{"compound": "Si3GeO8", "space_group": "R-3", "system": "+1.5% biaxial strain in the (0001) plane", "method": "rev-vdW-DF2", "directional harmonic mean hole mass ⟨1/mh*⟩⁻¹ [mₑ]": 1.363}
{"compound": "Mg2SnTiO6", "space_group": "Pmm2, No. 25", "method": "PBEsol", "remark": "doubtful", "directional harmonic mean hole mass ⟨1/mh*⟩⁻¹ [mₑ]": 1.721}
{"compound": "In4AlP5", "space_group": "R3m", "method": "optB88-vdW", "directional harmonic mean hole mass ⟨1/mh*⟩⁻¹ [mₑ]": 0.147}
{"compound": "In4Ga4SSe7", "space_group": "P3m1, No. 156", "method": "PBE+D3(BJ)", "directional harmonic mean hole mass ⟨1/mh*⟩⁻¹ [mₑ]": 0.165}
{"compound": "ordered CdS0.5Se0.5", "space_group": "P3m1, No. 156", "system": "+1.5% uniaxial strain along [11-20]", "method": "PBEsol", "directional harmonic mean hole mass ⟨1/mh*⟩⁻¹ [mₑ]": 0.227, "strain energy [meV/atom]": 0.778, "σ (uniaxial, tension positive) [GPa]": 0.684}
{"compound": "WSSe", "space_group": "Cm, No. 8", "system": "+3% uniaxial strain along [010]", "method": "PBE+D3(BJ)", "directional harmonic mean hole mass ⟨1/mh*⟩⁻¹ [mₑ]": 0.686, "strain energy [meV/atom]": 10.17, "σ (uniaxial, tension positive) [GPa]": 5.610}
{"compound": "In3Ga3S2Se4", "space_group": "Cm, No. 8", "system": "-1% uniaxial strain along [100]", "method": "LDA", "directional harmonic mean hole mass ⟨1/mh*⟩⁻¹ [mₑ]": 0.147, "strain energy [meV/atom]": 0.263, "σ (uniaxial, tension positive) [GPa]": -0.351}
{"compound": "ordered Ge0.4Si0.6", "space_group": "R-3m, No. 166", "method": "PBE", "directional harmonic mean hole mass ⟨1/mh*⟩⁻¹ [mₑ]": 0.153}
{"compound": "In2GaP3", "space_group": "Cm, No. 8", "system": "-1% biaxial strain in the (001) plane", "method": "LDA", "directional harmonic mean hole mass ⟨1/mh*⟩⁻¹ [mₑ]": 0.159, "strain energy [meV/atom]": 2.415, "⟨σ∥⟩ (tension positive) [GPa]": -1.647}
{"compound": "Y2AlN3", "space_group": "P-3m1", "system": "at 8 GPa", "method": "PW91", "directional harmonic mean hole mass ⟨1/mh*⟩⁻¹ [mₑ]": 0.421}
{"compound": "ordered Sn0.5Ge0.5O2", "space_group": "Pmn2_1, No. 31", "method": "revPBE+D3", "directional harmonic mean hole mass ⟨1/mh*⟩⁻¹ [mₑ]": 1.510}
{"compound": "MgLa2ZrO6", "space_group": "P2_1/c, No. 14", "system": "-0.75% uniaxial strain along [100]", "method": "PBEsol", "remark": "doubtful", "directional harmonic mean hole mass ⟨1/mh*⟩⁻¹ [mₑ]": 1.820}
{"compound": "ZrSn2S3Se3", "system": "sheet", "method": "r²SCAN", "directional harmonic mean hole mass ⟨1/mh*⟩⁻¹ [mₑ]": 0.272}
{"compound": "InGaAl2P4", "space_group": "Pm", "method": "optB88-vdW", "directional harmonic mean hole mass ⟨1/mh*⟩⁻¹ [mₑ]": 0.347}
{"compound": "BiSbO4", "space_group": "I4_1/a, No. 88", "system": "at 7.5 GPa", "method": "PBE", "remark": "doubtful", "directional harmonic mean hole mass ⟨1/mh*⟩⁻¹ [mₑ]": 1.548}
{"compound": "K2CaH2Br2", "space_group": "P4/mmm, No. 123", "method": "PBE+D3", "directional harmonic mean hole mass ⟨1/mh*⟩⁻¹ [mₑ]": 2.301}
{"compound": "MgCaO2", "space_group": "R-3m, No. 166", "method": "PBE", "directional harmonic mean hole mass ⟨1/mh*⟩⁻¹ [mₑ]": 0.909}
{"compound": "CsTlPb2F6", "space_group": "R3", "method": "mBJ", "directional harmonic mean hole mass ⟨1/mh*⟩⁻¹ [mₑ]": 0.723}
{"compound": "SnSiO4", "space_group": "P2", "method": "mBJ", "directional harmonic mean hole mass ⟨1/mh*⟩⁻¹ [mₑ]": 7.518}
{"compound": "Cd4SSe2Te", "space_group": "P3m1, No. 156", "method": "GLLB-SC", "directional harmonic mean hole mass ⟨1/mh*⟩⁻¹ [mₑ]": 0.282}
{"compound": "KAlTi2O6", "space_group": "Pmm2, No. 25", "method": "PBEsol+U", "remark": "doubtful", "directional harmonic mean hole mass ⟨1/mh*⟩⁻¹ [mₑ]": 2.721}
{"compound": "HfZr2SiO8", "space_group": "I-42m, No. 121", "method": "PBEsol", "directional harmonic mean hole mass ⟨1/mh*⟩⁻¹ [mₑ]": 1.981}
{"compound": "cubic CaTiO3", "system": "at 6 GPa", "method": "PBE", "remark": "doubtful", "directional harmonic mean hole mass ⟨1/mh*⟩⁻¹ [mₑ]": 1.144}
{"compound": "InAl2GaS6", "space_group": "R3, No. 146", "system": "+3.6% biaxial strain in the (11-20) plane", "method": "LDA", "directional harmonic mean hole mass ⟨1/mh*⟩⁻¹ [mₑ]": 0.597, "strain energy [meV/atom]": 22.42, "⟨σ∥⟩ (tension positive) [GPa]": 5.395}